Calculated properties

[r²SCAN on r²SCAN+rVV10 geometries] amorphous HfO₂ surface at a coverage of 6.7 OH per nm², surface Hf atom (bonded to 6 O, and to O of the adsorbate; 3.3 Å below the adsorbate-free surface's top heavy atom; one of 2 alike) beside intact adsorbed hexafluoroacetylacetone (enol), coverage 0.84 per nm² (remark: one small patch, and a learned potential made the glass; at best metastable, as a reacted form is lower; a bond of the surface opens): Bader charge of Hf (ground state) = 2.61 e, Bader charge of Hf (with the core hole, counting its charge) = 2.74 e, range of the initial-state Hf 4f7/2 shifts over the like atoms (highest less lowest) = 0.12 eV